compound; space group; method; magnetization M [Bohr magnetons per atom]
Gd2FeIr3Si4; P-4m2, no. 115; r2SCAN; 0.00